Simulation summary

Calculations on a Zn atom (bonded to 4 O at 1.96 to 2.12 Å) in amorphous InGaZnO4 of low density (5.24 g/cm³) (defect-free, quenched sample 6) with DFT-r2SCAN (remark: such values missed their lab check; a learned potential made the glass) yield a nuclear quadrupole coupling constant C_Q of ⁶⁷Zn of 10.4 MHz and an EFG asymmetry parameter η of 0.80.